| Crystal | System | Theory | Remark | Result |
|---|---|---|---|---|
| 2-atom rhenium nucleus on clean WC(0001) (W-terminated) | lowest flat-lying form | r²SCAN+rVV10 | - | shortest Re-Re distance within the cluster 2.85 Å; shortest distance to a surface W atom 2.45 Å; net Bader charge on the cluster -1.02 e; net Hirshfeld spin moment on the cluster 0.8 μB; adhesion energy against the free cluster frozen in this shape (positive if bound) 11.35 eV |
| 5-atom Re nanocluster on a bare rutile TiO₂(110) support | lowest heaped or upright form | r²SCAN+rVV10 | depends on the slab's thickness | shortest Re-Re distance within the cluster 2.36 Å; shortest distance to a surface O atom 2.03 Å; net Bader charge on the cluster 2.23 e; net Hirshfeld spin moment on the cluster 1.0 μB; adhesion energy against the free cluster frozen in this shape (positive if bound) 9.81 eV |